When SrAg9Ga2 in I41/amd is calculated with r2SCAN meta-GGA, the shear modulus is 19 GPa and the Young's modulus is 52 GPa.